Q: What does r2SCAN-D4//ωB97X-D3(BJ) give for the gas-phase DEA reaction SOI2 + e⁻ → SI2⁻ + O (remark: not checked against measurements)?
A: The thermochemical threshold at 0 K is 1.85 eV.

Q: What does LAK on r2SCAN geometries give for an O vacancy (charge +1; the missing O was bonded to 1 In and 2 Zn; nearest metals In at 2.0 Å, Zn at 2.1 Å, Zn at 2.2 Å, In at 3.3 Å and Ga at 3.5 Å) in amorphous oxide with a metal composition of In:Ga:Zn = 3:1:2 (remark: not checked against measurements; a learned potential made the glass; this form is never the stable one in HSE06)?
A: The standard deviation of the full EPR spectrum due to In, Ga and H hyperfine splittings is 275.0 mT, the root-mean-square width of the entire electron spin resonance spectrum arising from indium, gallium and hydrogen hyperfine interactions (neglecting the nucleus that broadens it most) is 6.9 mT and the participation ratio P of the spin distribution (~170-atom cell, whole cell = 1) is 0.052.

Task: estimate the r2SCAN+rVV10 result for polar orthorhombic (Pca21) ZrO2 with Sc on 3.12% of the cation sites and Cl on 1.56% of the anion sites (zero stress, single Zr31ScO63Cl SQS, single domain, axis 1 ∥ long axis, axis 3 ∥ P (fluorite reference)) (remark: not checked against measurements).
Answer: elastic constant C44 84 GPa, elastic constant C55 87 GPa and elastic constant C66 122 GPa

Q: What does HSE06 on r2SCAN geometries give for an O atom (bonded to 2 Ga and 1 Zn at 1.86 to 1.97 Å) in low-density amorphous InGaZnO4 (4.75 g/cm³) (non-defective cell, melt-quench realization 1) (remark: such values missed their lab check; a learned potential made the glass)?
A: The ¹⁷O NMR quadrupolar coupling parameter C_Q is 5.20 MHz.

Q: What does CCSD(T)//ωB97X-D3(BJ) give for the gas-phase dissociative electron attachment e⁻ + GeMe(CF3) → GeMe⁻ + CF3 (remark: not checked against measurements)?
A: The thermochemical threshold at 0 K is 2.00 eV.

Task: estimate the harmonic transition-state theory on RPBE//rev-vdW-DF2 result for the reaction SiI2* → SiI* + I* on Si-terminated NbSi2(10-12) (remark: a pose with a barely broken bond is lower).
Answer: log₁₀(k_−1/s⁻¹), reverse step, per site with θ = 1 for each reacting adsorbate, T = 300 °C 4.2

Q: What does ωB97M-V//ωB97X-D3(BJ) give for the product complex of the gas-phase reaction HfCp2Cl2 + Si(NH2)3 → HfCp2Cl + SiCl(NH2)3 (doublet; second reactant: a molecular model of a K centre, which is a threefold Si with an unpaired electron; surface modeled: silicon nitride) (remark: not checked against measurements; strong spin-orbit coupling is left out)?
A: The enthalpy minus the summed enthalpies of the isolated reactants, all at 298 K is -112.5 kJ mol⁻¹.

Q: What does HSE06 give for an O vacancy with added S near the interface of amorphous Al2O3 on amorphous In3GaZn2O8 (0.4 Å into the amorphous In3GaZn2O8 from interface 1) (remark: one site in one model)?
A: The net spin moment of the cell at charge 0 is 0.00 Bohr magnetons, the nearest-neighbour distance of the S atom (S–Ga), q = 0 is 2.243 Å and the IAO charge on the sulfur atom (q = 0) is -0.60 e.

Q: What does HSE06 give for a W-for-Hf substitution (WHf) in HfZrO4 (Pc) (net spin moment: 0 μB for charge +2, 1 μB for charge +1)?
A: The ΔQ in the one-dimensional configuration coordinate diagram (+2/+1) is 1.90 amu^½ Å and the largest shift in atomic position between the relaxed +2 and +1 charge states is 0.14 Å.

Q: What does r2SCAN + a Boltzmann size-effect model give for hcp Zn (P63/mmc) ((10-11) top surface, current along [-12-10], single crystal with fully diffuse surfaces) (remark: not checked against measurements)?
A: The square-wire resistivity at 295 K and 5 nm linewidth is 20.3 μΩ·cm, the square-wire resistivity at 295 K and 10 nm linewidth is 14.1 μΩ·cm and the square-wire resistivity at 295 K and 20 nm linewidth is 10.6 μΩ·cm.

Q: What does PBE0-D3(BJ)//ωB97X-D3(BJ) give for the gas-phase ion-pair formation e⁻ + Hf(CF3)Cl3 → Hf(CF3)Cl2⁺ (rearranged) + Cl⁻ + e⁻ (remark: not checked against measurements)?
A: The thermochemical threshold at 0 K is 7.60 eV.

Task: estimate the ωB97M-V//ωB97X-D3(BJ) result for the gas-phase dissociation InMe3⁺ → InMe2⁺ + CH3 (remark: not checked against measurements).
Answer: ΔE_diss(0 K) 0.49 eV

Q: What does transition-state theory on optB88-vdW//r2SCAN+rVV10 give for SiHCl3 adsorbed on methylated a-SiO2 (SiOCH model) with 2.8 Si-CH3 and 1.4 OH per nm² (simulation cell cross-section 1.45 nm²) (remark: not checked against measurements; one patch of a glass that a learned potential made; the slab may have a lower form)?
A: The kB T² d ln k_des/dT for molecular desorption at 250 °C is 0.54 eV, the log10(k_des/s⁻¹) for molecular desorption at 150 °C is 9.5, the log10(k_des/s⁻¹) for molecular desorption at 250 °C is 10.7, the log10(k_des/s⁻¹) for molecular desorption at 350 °C is 11.6 and the log10(k_des/s⁻¹) for molecular desorption at 450 °C is 12.1.

Q: What does rev-vdW-DF2 give for the surface reaction CoCl2* + Si* → CoCl* + SiCl* on the Si-terminated CoSi2(111) surface (remark: this method puts whole depositions too far uphill)?
A: The reaction energy with each species adsorbed separately is -0.31 eV.

Q: What does rev-vdW-DF2 give for the fragmentation of the cyclic adsorbate C(CH3)(SiI)CHCHCHCH into methyl-Cp and SiI adspecies on the silicon-terminated (011) facet of PtSi in the b < a < c setting (remark: this method missed its lab check; the saddle is mainly another motion than the bond's breaking; further bonds break past the saddle)?
A: The transition-state energy relative to the adsorbed reactant is 0.90 eV.

Q: What does optB88-vdW//rev-vdW-DF2 give for the COH adsorbate on Mo(111) (remark: the same calculation in rev-vdW-DF2 missed its lab check)?
A: The E_f [CH4(g)/H2O(g)/H2(g) reference] is 1.14 eV.